First-principles data

Sr2Mg4Sn3Ge (space group P-4m2) was studied in r2SCAN, where its volume per atom equals 26.9 Å3/atom.
AcCuSbH (space group P3m1) was studied in r2SCAN, where its volume per atom equals 20.6 Å3/atom.